Compound, System, Functional, Remark, Result
amorphous 2:3:1 indium-gallium-zinc oxide, "O atom (bonded to 2 Ga and 1 Zn; 2.45 Å from the defect) at an O vacancy holding one H (charge -1; as H on metal; the missing O was bonded to 1 In, 2 Ga and 1 Zn; nearest metals In at 1.6 Å, Ga at 2.0 Å, Ga at 2.1 Å, Zn at 2.7 Å and Ga at 3.5 Å)", DFT (r2SCAN), "such values missed their lab check; a learned potential made the glass; it may ionize in a larger cell; metals trap two of the electrons, and in HSE06 such forms are almost never as stable as charge +1", C_Q(¹⁷O) 4.75 MHz; asymmetry ηQ of the quadrupole coupling tensor 0.31
interstitial O near the interface of SiO2 on the polar faces of 4H-SiC, "7.2 Å into the 4H-SiC from interface 1, the Si face, (0001), of 4H-SiC against SiO2, bonded to 1 C + 2 Si at charge +2, bonded to 4 Si at charge -2", hybrid DFT (HSE06), one site in one model, "net spin polarization N↑ − N↓ in charge state -1 1 μ_B; d_min of the O atom (bond to Si, q = -1) 1.748 Å; IAO partial charge on O (charge state -1) -0.78 e; highest Hirshfeld atomic spin density, on C, q = -1 0.33 μ_B"
one F atom replacing one O atom in a-InGaZnO4 at a reduced density of 5.24 g/cm³, at the oxygen site bound to gallium at 1.82 and 1.89 Å and to zinc at 2.03 Å before defect formation, hybrid DFT (HSE06), a learned potential made the glass; not checked against measurements; one site in one model, "Fermi level, counted upwards from the conduction band minimum, at which the ion takes two electrons and parts into a neutral O vacancy and a distant ion (charge +1) 0.62 eV"
zinc blende GaN with Be on 4.17% of the cation sites and Ti on 4.17% of the cation sites, "stress-free, one quasi-random Ga44Be2Ti2N48 cell", r2SCAN+rVV10, not checked against measurements, cell parameter a 4.475 Å
α-alumina, "La_Al–V_O complex, charge +2, atom: O with 4 Al at 1.85 to 2.16 Å and 1 La at 2.80 Å, 2.6 Å from the defect", HSE06 ΔSCF on r2SCAN geometries, such values missed their lab check, O 1s BE shift vs. pristine crystal 0.66 eV
antimonselite (antimony selenide), "Ba_Sb, Wyckoff position 4c, coordinated by 6 Se at an average distance of 2.95 Å", DD-RSH-CAM, -, minimum Ba–Se interatomic distance in charge state +1 3.15 Å; Ba dopant offset from the lattice site at q = +1 0.73 Å; minimum Ba–Se interatomic distance in charge state -1 3.16 Å; Ba dopant offset from the lattice site at q = -1 0.51 Å
second intermediate in the aqueous cleavage of the Si-N bond of Si(OPO(OH)2)(OH)2-NHSiH3 (a cluster model of nitride in phosphoric acid) by HF with H3PO4, "3 further explicit waters, etchant at 1 mol/L, its parts already together, associative path; at this point: adduct", ωB97M-V/SMD//B3LYP-D4, -, Wiberg bond order between the central Si and the leaving N 0.42; intrinsic atomic orbital (IAO) charge on the Si center 1.84 e; IAO charge on the leaving N -0.93 e; Wiberg bond order (WBO) of the new silicon–fluorine bond 0.52
Al(C2H5)3 adsorbed on Al-terminated Al3Ta(110) precovered with 5.0 C2H5 per nm², 1.4 nm² cell, rev-vdW-DF2, it may split as it lands, net charge of the adsorbed species by Bader analysis 0.00 e; adsorption-induced work function change 0.15 eV; wavenumber of the stiffest harmonic adsorbate mode 2985 cm⁻¹